First-principles data

At the r²SCAN+U shifted to the HSE06 gap level, Rb₂MgVF₆ (Fm3̄m) shows a long-wavelength index of refraction of 1.50, a high-frequency dielectric constant of 2.25, a real refractive index (589 nm) of 1.51, an Abbe number of 96, an energy at which direct absorption first reaches 1 per micrometre of 7.38 eV and a theoretical offset of the absorption onset above the band gap of 3.04 eV.